crystal & space group & case & theory & remark & result \\
\hline
ordered InSe$_{0.75}$S$_{0.25}$ & - & two-dimensional (2D) nanosheet & DFT-PBEsol & doubtful & IP 6.1 eV \\
ordered Ta$_{0.5}$Nb$_{0.5}$Au(010) surface & Cmm2 & 8.4-Å-thick slab & optB88-vdW & doubtful: it includes the strain energy of another functional's geometry & γ$_{surf}$ 2.0 J/m2 \\
Pb3STeSe & C2/m & - & MACE-MPA-0 (machine-learned potential) & - & transverse wave speed c$_T$ in a polycrystalline solid 1.623 km s⁻¹; elastic-constant Debye temperature T$_D$ 171.4 K \\
Ti2NbIn & P4/mmm & (110) surface, 4.7 Å film & DFT-PBEsol & - & γ$_{surf}$ 1.9 J/m2 \\
ordered Hf$_{0.375}$Ti$_{0.625}$Si & Pm & - & DFT (r2SCAN) & - & a-axis lattice constant 6.663 Å; unit-cell edge length b 3.685 Å; lattice parameter c 10.16 Å \\
BaScAgS2Se & Cmcm & - & DFT (r2SCAN) & - & theoretical VBM–CBM gap 1.4 eV \\
Zr$_3$In & I4/mmm & neutral Zr vacancy (V$_{\mathrm{Zr}}$) (site 2 of 2), 36-atom supercell, Zr-rich conditions & DFT (r2SCAN) & - & formation enthalpy 2.1 eV \\
Ga4PAs3 & P3m1 & neutral P-on-As antisite (site 2 of 6), 48-atom cell, from the pure elements & DFT-PBEsol & - & formation enthalpy -0.2 eV \\
Tl$_2$Hg$_3$Se$_4$ & C2/c & In incorporated on the Tl sublattice (In$_{\mathrm{Tl}}$), 1/8 substitution & DFT (r2SCAN) & - & ΔE$_{sub}$ 0.3 eV \\
Ba2AgO4 & I4/mmm & - & DFT-PBEsol & - & c$_{33}$ 199.7 GPa; c$_{44}$ 38.73 GPa; Poisson's ratio (Voigt–Reuss–Hill average) 0.292; longitudinal sound speed in the polycrystalline material 5.021 km s⁻¹; transverse wave speed c$_T$ in a polycrystalline solid 2.721 km s⁻¹; elastic-constant Debye temperature T$_D$ 360.7 K \\
La2RhSe & R-3m & (11-20) surface, 8.2 Å film & r²SCAN+SOC & doubtful: the average over energy may be far from the value at the Fermi level itself, and can even change the other way & N(E) within ~0.2 eV of E$_F$ 0.686 states/eV per atom \\
ordered Na$_{0.75}$Li$_{0.25}$N$_3$ & C2/m & - & r²SCAN+D3(BJ) & - & directionally averaged hole effective mass (harmonic mean) 2.141 m_e \\